Simulation summary

HSE06 hybrid DFT predicts that Zn₃PbS₂Se₂ (Pm, No. 6) has a calculated smallest direct gap of 2.644 eV.